hcp Co, (10-10) facet, slab thickness = 12.8 Å by GGA-PBE -> net magnetic moment μ 1.6 Bohr magnetons per atom
NiSi2, (111) film, about 9 Å thick, with V for the outermost Si by GGA-PBEsol -> net magnetic moment μ 0.3 Bohr magnetons per atom
BeCo (space group Pm-3m), (110) facet, slab thickness = 5.5 Å by GGA-PBEsol -> net magnetic moment μ 0.4 Bohr magnetons per atom
Fe7Co (space group Im-3m) by GGA-PBE -> net magnetic moment μ 2.3 Bohr magnetons per atom
Heusler Ru2FeSn, (110) facet, slab thickness = 6.5 Å by GGA-PBEsol -> net magnetic moment μ 0.9 Bohr magnetons per atom
L12 Fe3Ni, (111) facet, slab thickness = 10.0 Å by GGA-PBE -> net magnetic moment μ 1.9 Bohr magnetons per atom
ZrTi3VN5 (space group I4mm) by r²SCAN -> net magnetic moment μ 0.2 Bohr magnetons per atom
CoFe (space group Imma), (001) surface, 4.0 Å film by GGA-PBEsol -> net magnetic moment μ 2.2 Bohr magnetons per atom
Cr2VAs2I2 (space group C2/m), (001) facet, slab thickness = 12.2 Å by GGA-PBEsol -> net magnetic moment μ 1.3 Bohr magnetons per atom
NiGaS2Br2, freestanding sheet by GGA-PBEsol -> net magnetic moment μ 0.0 Bohr magnetons per atom
L10 MnGa, (110) facet, slab thickness = 9.6 Å by PBE+rVV10L -> net magnetic moment μ 1.4 Bohr magnetons per atom
HfVS4 (space group C2/m), sheet, 1 layer by r2SCAN+D3(BJ) -> net magnetic moment μ 0.2 Bohr magnetons per atom
Bh CoPt (space group P-6m2), (11-20) facet, slab thickness = 9.4 Å by GGA-PBEsol -> net magnetic moment μ 1.1 Bohr magnetons per atom
ramsdellite MnO2 (space group Pnma), (100) surface, 13.6 Å film by PBE+U (remark: not the ground state) -> net magnetic moment μ 1.0 Bohr magnetons per atom
MnPS3 (space group C2/m) by DFT-LDA (remark: not the ground state) -> net magnetic moment μ 1.0 Bohr magnetons per atom
Co2PdNi2 (space group I4mm), (110) surface, 3.5 Å film by vdW-DF-cx -> net magnetic moment μ 1.1 Bohr magnetons per atom
FePd (space group P6_3/mmc), (10-10) facet, slab thickness = 9.3 Å by GGA-PBEsol -> net magnetic moment μ 1.6 Bohr magnetons per atom
Mn2NiAuSb2 (space group R3m), (11-20) facet, slab thickness = 8.6 Å by GGA-PBE -> net magnetic moment μ 1.5 Bohr magnetons per atom
CsCuCl2Br (space group Cmcm), (100) facet, slab thickness = 7.2 Å by GGA-PBE -> net magnetic moment μ 0.2 Bohr magnetons per atom
kagome FeGe, (10-10) facet, slab thickness = 10.0 Å by GGA-PBE -> net magnetic moment μ 0.8 Bohr magnetons per atom
matlockite-type SmOCl by PBE+U -> net magnetic moment μ 1.7 Bohr magnetons per atom
Co3NiO6 (space group R3) by GGA-PBE -> net magnetic moment μ 0.1 Bohr magnetons per atom
CoAl (space group P-6m2), (11-20) facet, slab thickness = 4.1 Å by GGA-PBEsol -> net magnetic moment μ 0.4 Bohr magnetons per atom
LaYCo4Au4As4 (space group Pm) by GGA-PBE -> net magnetic moment μ 0.1 Bohr magnetons per atom
MgO, film with its surfaces parallel to the (110) planes, around 12 angstroms thick, outermost magnesium swapped out for copper by GGA-PBEsol -> net magnetic moment μ 0.1 Bohr magnetons per atom
FeCo2Ni2 (space group C2/m), (100) facet, slab thickness = 3.5 Å by GGA-PBE -> net magnetic moment μ 1.6 Bohr magnetons per atom
FeNiB2 (space group Amm2), (010) facet, slab thickness = 7.3 Å by GGA-PBE -> net magnetic moment μ 0.4 Bohr magnetons per atom
CrFeTe2 (space group Imm2), (010) facet, slab thickness = 11.4 Å by AM05 -> net magnetic moment μ 1.7 Bohr magnetons per atom
MnAs (space group Pnma) by GGA-PBE -> net magnetic moment μ 0.8 Bohr magnetons per atom; vs experiment: MnAs (phase not stated): saturation moment per atom = 1.7 μB (low-temperature saturation value)
HfVSe4 (space group P2/m), sheet, 1 layer by PBE+D3(BJ) -> net magnetic moment μ 0.2 Bohr magnetons per atom
L10 NiFe, (110) facet, slab thickness = 5.3 Å by GGA-PBE -> net magnetic moment μ 1.8 Bohr magnetons per atom
Fe3PtPdNi (space group Pm) by r²SCAN -> net magnetic moment μ 1.7 Bohr magnetons per atom